When molybdenum ditelluride (P-6m2, hexagonal) is calculated with r2SCAN+rVV10, the valence-band hole effective mass within the ab plane is 1.4 m_0 and the c-axis hole effective mass is 19 m_0.
When Cu3Mn3Te2O16 (Cm) is calculated with r2SCAN+U, the heat of formation is -1.20 eV per atom.